According to SCAN, trigonal SrMgZn2Ge2 [P-3m1, #164] has an atomic volume of 20.3 A^3/atom.
At the DFT (LDA) level, tetragonal CuTi2As3 [P-4m2, #115] shows an atomic volume of 15.3 A^3/atom.
According to hybrid DFT (HSE06), Ca2Cu2In [Immm] has an atomic volume of 23.1 A^3/atom.
At the DFT (LDA) level, orthorhombic TaWCoRu5 [Immm, #71] shows an atomic volume of 13.5 A^3/atom.
At the DFT (r2SCAN) level, YPt [Cmcm] shows an atomic volume of 22.1 A^3/atom.
At the DFT (PBEsol) level, orthorhombic La2TaNb3Au4 [C222, #21] shows an atomic volume of 21.2 A^3/atom.
According to DFT (PBEsol), hexagonal Ca2NI [P6_3/mmc, #194] ((10-10)-plane biaxial strain: +2%) has an atomic volume of 22.7 A^3/atom.
At the DFT (r2SCAN) level, rhombohedral Rb3LaCl6 [R-3, #148] shows an atomic volume of 38.2 A^3/atom.
At the DFT (r2SCAN) level, orthorhombic SrCaRh4Sn4 [Cmmm, #65] (under uniaxial strain of +1.5% in the [001] direction) shows an atomic volume of 22.3 A^3/atom.
According to DFT (PBEsol), orthorhombic InAl4P3As2 [Imm2, #44] ((001)-plane biaxial strain: -1.2%) has an atomic volume of 22.0 A^3/atom.
At the r2SCAN+D4 level, Rb4AuI2Cl [P2/m] shows an atomic volume of 43.9 A^3/atom.
According to MACE-MPA-0 (machine-learned potential), rhombohedral InFeNAs [R3m, #160] has an atomic volume of 16.6 A^3/atom.
According to DFT (r2SCAN), rhombohedral BaCaPdCd [R3m, #160] has an atomic volume of 32.3 A^3/atom.
At the DFT (r2SCAN) level, tetragonal BaNi2Ti2O7 [I4/mmm, #139] (remark: not the ground state) shows an atomic volume of 11.1 A^3/atom.
At the DFT (PBEsol) level, monoclinic Ba6Se3TeS2 [C2/m, #12] ((001)-plane biaxial strain: -2%) shows an atomic volume of 34.1 A^3/atom.
According to hybrid DFT (HSE06), tetragonal CuGa3As2Se2 [P-4m2, #115] (at p = 4.5 GPa) has an atomic volume of 21.3 A^3/atom.